DFT results

formula	space group	system	theory	remark	result
H-terminated Si(100)-(2×1) (one H per dimer atom)	-	etch step (*Si)2(*SiH)SiH + H(g) → (*Si)2SiH2 + *SiH• (H• breaking the Si-Si dimer bond; biaxially strained by -2%), 1.14 nm² cell	HSE06-D3(BJ)//r²SCAN+rVV10	not checked against measurements	relative energy of the product (separated reactants = 0) -1.21 eV
SiO<sub>2</sub>(101) (α-cristobalite, single SiOH: 4.9 nm⁻²)	-	C atom (in a molecule with no bond to the surface; bonded to 2 H, N and C; one of 2 alike) of intact adsorbed SiMe3(NEt2), coverage 0.61 per nm²	r²SCAN on r²SCAN+rVV10 geometries	-	ground-state partial charge on C from Bader analysis 0.36 e; Q<sub>Bader</sub> of C (final state, incl. core-hole charge) -0.76 e; screening electrons gained by the adsorbate with the core hole (Bader count, which overstates charge transfer) 0.06; initial-state C 1s CLS range over like atoms (max − min) 0.09 eV
BMe3 adsorbed on amorphous HfO2 with 6.7 OH per nm²	-	coverage 0.84 per nm², intact	ωB97M-V//r²SCAN+rVV10	not checked against measurements; one small patch, and a learned potential made the glass	E<sub>ads</sub> (negative for stable adsorption) -0.84 eV
freestanding (0001)-oriented film of wurtzite GaN (P63mc, 2 cation layers thick)	-	2×2 cell, with 1 × (N³⁻ added on the positive face and N³⁻ taken off on the negative face) per 35 Å² cell, faces named by its polarization as cut	r²SCAN+rVV10	not checked against measurements; the film left that phase as it relaxed, and what it became depends on the search; the phase may yet survive in DFT; rough, as the bare film leaves this phase	formation energy per surface charge pair, referenced to the bare film (negative values are favorable) 4.374 eV
amorphous InGaO_x (In/Ga = 3/1)	-	In atom (bonded to 6 O; to 5 O without the defect; 2.54 Å from the defect) at interstitial H (charge -1; as a hydroxyl; nearest metals In at 2.5 Å, In at 2.7 Å, In at 2.7 Å, In at 2.7 Å and In at 2.8 Å)	r²SCAN	not checked against measurements; a learned potential made the glass; it may ionize in a larger cell; metals trap two of the electrons, and in HSE06 such forms are almost never as stable as charge +1; without the cell's charged background, about 0.2 eV higher per unit of positive charge; with the core hole its sign may differ	ΔE<sub>B</sub>(In 1s, initial state) with respect to the pristine-film In average -0.17 eV; ΔE<sub>B</sub>(In 1s, initial state) with respect to the same site in the defect-free cell -0.30 eV
Zn/O co-substituted wurtzite AlN (4.17% of cation sites Zn, 4.17% of anion sites O)	-	stress-free, one quasi-random Al46Zn2N46O2 cell, single domain	r²SCAN+rVV10	not checked against measurements	C<sub>11</sub> 394 GPa; C<sub>12</sub> 138 GPa; C<sub>13</sub> 107 GPa; C<sub>33</sub> 377 GPa; C<sub>44</sub> 117 GPa
gas-phase fragmentation of the IrOF<sub>3</sub>⁻ anion to IrOF<sub>2</sub>⁻ and atomic fluorine	-	-	ωB97M-V//ωB97X-D3(BJ)	not checked against measurements; a ground state's spin is unsure	fragmentation energy at 0 K 4.06 eV
a-Al<sub>2</sub>O<sub>3</sub> with a surface OH coverage of 7.2 per nm²	-	reaction O-H* + MoOF4 → O-MoOF3* + HF at a full inhibitor layer of aniline (bound by aniline + OH* → C6H6N* + H2O; 4.5 per nm²), 1.11 nm² cell, gas at 10 Pa	transition-state theory on HSE06-D3(BJ)//r²SCAN+rVV10	not checked against measurements; from a constrained structure, not a true saddle; its electronic state is in doubt; one patch of a glass that a learned potential made; the slab has a lower form; the true top may be higher; with estimated vibrations	log10(k/s⁻¹) from the adsorbed state at 400 °C -2.7
polar orthorhombic (Pca21) ZrO2 with Sc on 12.5% of the cation sites and Nb on 12.5% of the cation sites	-	stress-free, one quasi-random Zr24Sc4Nb4O64 cell, uniform polarization reversal through the tetragonal structure	HSE06 on r²SCAN+rVV10 geometries	not checked against measurements	barrier height for polarization switching 35.9 meV per formula unit
amorphous-phase InGaZnO<sub>4</sub>	-	reaction Ga-O + H2 → Ga-H + H-O of one molecule with one Ga-O bond, at one 2.11 Å bond picked as typical, with the attacked Ga bonded to 5 O, and the leaving O to 1 Zn, 2 In and 1 Ga at angles of 98°, 110° and 139° to the bond	rev-vdW-DF2 on r²SCAN+rVV10 geometries	not checked against measurements; a learned potential made the glass; the search is unsure in glasses with a metal	reactant complex energy with respect to the isolated molecule and the empty glass 0.44 eV
reaction Cu(hfac)2* → Cu(CF3C(O)CC(CF3)O)(hfac)* + H* on Al-terminated θ-CuAl2(001) precovered with 21.9 Cu per nm²	-	1.83 nm² cell, hfac: hexafluoroacetylacetonate	rev-vdW-DF2	the surface itself rearranges; counts from the reactant's rearranged layer; the layer is metastable	breaking C-H bond distance at the TS 1.50 Å; ν‡ (magnitude of the imaginary frequency, fixed slab) 1051 cm^-1; ΔZPE‡ (forward) -0.20 eV
gas-phase dissociative electron attachment e⁻ + Fe(OH)(Me-amd) → Fe(OH)⁻ + Me-amd	-	Me-amd: N,N'-dimethylacetamidinato	B2GP-PLYP-D3(BJ)//ωB97X-D3(BJ)	not checked against measurements	thermochemical threshold E<sub>th</sub>(0 K) 3.11 eV
MoOI on O/Mo(110) at an O precoverage of 6.2 atoms/nm²	-	1.12 nm² cell	optB88-vdW//rev-vdW-DF2	the same calculation in rev-vdW-DF2 missed its lab check on clean surfaces; the layer rearranges into a higher form than its reference, and a lower one may exist	adsorption energy (negative values indicate binding) -5.35 eV; adsorption energy relative to that on the clean surface (positive = destabilized) 1.08 eV
surface reaction SiO(ads) → O(ads) + Si(ads) on Rh(111)	-	-	harmonic transition-state theory on RPBE//rev-vdW-DF2	-	log10(k<sub>1</sub>/s⁻¹), forward step, T = 200 °C -2.4; log10(k<sub>1</sub>/s⁻¹), forward step, T = 300 °C 0.2; log10(k<sub>1</sub>/s⁻¹), forward step, T = 400 °C 2.0; 300 °C reverse rate constant per site at unit coverages, log10(k/s⁻¹) 7.1; log10 of the reaction probability per gas-surface collision at 300 °C 0.0
wurtzite AlN with 8.33% Mg and 8.33% Si on the cation sublattice	-	(0001) film at +3% biaxial strain, one quasi-random Al40Mg4Si4N48 cell, single domain	PBEsol	not checked against measurements	C<sub>11</sub> 312 GPa; C<sub>12</sub> 93 GPa; C<sub>13</sub> 104 GPa; C<sub>33</sub> 246 GPa; C<sub>44</sub> 117 GPa
CN adsorbed on the Mo/N-terminated (001) surface of β-Mo<sub>2</sub>N	-	-	rev-vdW-DF2	-	smallest bond length between C of the adsorbate and Mo of the surface 2.16 Å; smallest bond length between N of the adsorbate and Mo of the surface 2.14 Å; C–N bond length in the adsorbate 1.29 Å
orthorhombic GeAsSe	Pnna, no. 52	C-for-Se substitution (C<sub>Se</sub>)	DD-RSH-CAM	this charge state isn't settled	C–Ge nearest-neighbour bond length for charge -2 1.90 Å; off-centre displacement of the C atom at charge -2 0.95 Å
diamond-cubic Ge	Fd-3m, no. 227	Mg interstitial (Mg<sub>i</sub>)	DD-RSH-CAM	an unsure finite-size correction; a lower state may be missing; spin-orbit coupling matters here, and is left out; a less sure level; may be too deep; this method missed its lab check	(+2/+1) double donor level above the valence band 0.56 eV; (+2/+1) double donor level below the conduction band 0.15 eV
adsorbate-free β-Si<sub>3</sub>N<sub>4</sub>(0001)	-	C atom (bonded to 3 H and C; C-C 1.48 Å) of intact adsorbed acetylacetone (enol), coverage 0.67 per nm²	r²SCAN ΔSCF on r²SCAN+rVV10 geometries	not checked against measurements; the surface is metastable, as it has a lower form; at best metastable, as a reacted form is lower	C 1s core-level shift (CLS) referenced to the C atom bonded to 3 H and one C, 1.50 Å from the adjacent heavy atom, in an isolated acetylacetone molecule 0.73 eV; initial-state part of the C 1s shift (relative to C bonded to 3 H and C in gaseous Hacac, 1.50 Å from its heavy neighbour) 1.77 eV; final-state (screening) part of the C 1s shift (relative to C bonded to 3 H and C in gaseous Hacac, 1.50 Å from its heavy neighbour) -1.04 eV
third transition state in the aqueous cleavage of the Si-O bond of Si(OH)3-OH by H3PO4	-	3 further explicit waters, etchant at 1 mol/L, associative path; at this point: Si-O breaks	B3LYP-D4/C-PCM	-	Si-O bond distance (bond to the leaving group) 2.340 Å; magnitude of the unstable-mode frequency 94 cm^-1
gas-phase dissociative electron attachment e⁻ + Ru(CO)4(OH2) → Ru(CO)3(OH2)⁻ (as loosely held pieces) + CO	-	-	PBE0-D3(BJ)//ωB97X-D3(BJ)	not checked against measurements	thermochemical threshold E<sub>th</sub>(0 K) -0.11 eV
reaction cyclo[CH2CH2CH2CH2CH2CH2]* → cyclo[CH2CH2CH2CH2CH2CH]* + H* on Si-terminated TiSi(210) (axes b < c < a)	-	-	harmonic transition-state theory on r²SCAN+rVV10//rev-vdW-DF2	the same calculation in rev-vdW-DF2 missed its lab check on barriers	log10(k<sub>1</sub>/s⁻¹), forward step, T = 200 °C 1.3; log10(k<sub>1</sub>/s⁻¹), forward step, T = 300 °C 3.2; log10(k<sub>1</sub>/s⁻¹), forward step, T = 400 °C 4.6; 300 °C reverse rate constant per site at unit coverages, log10(k/s⁻¹) 7.0; log10 of the reaction probability per gas-surface collision at 300 °C -7.2
the gas-phase dissociative ionization e⁻ + TeH(OMe) → Te(OMe)⁺ + H + 2 e⁻	-	-	CCSD(T)//ωB97X-D3(BJ)	not checked against measurements	thermochemical threshold E<sub>th</sub>(0 K) 10.93 eV
a-TiO<sub>2</sub> with a surface OH coverage of 4.1 per nm²	-	MoCl5 adsorbed on a full inhibitor layer of 3-hexyne (bound by hexyne + H* → C6H11*; 2.7 per nm²), less one molecule per cell,, 1.46 nm² cell	transition-state theory on r²SCAN+rVV10	not checked against measurements; one patch of a glass that a learned potential made; with estimated vibrations	activation energy for molecular desorption from the Arrhenius equation at 400 °C 1.44 eV; log10 of the prefactor of molecular desorption in s⁻¹ at 400 °C 17.1; log10(k<sub>des</sub>/s⁻¹) for molecular desorption at 250 °C 3.1; log10(k<sub>des</sub>/s⁻¹) for molecular desorption at 400 °C 6.3; log10(k<sub>des</sub>/s⁻¹) for molecular desorption at 550 °C 8.2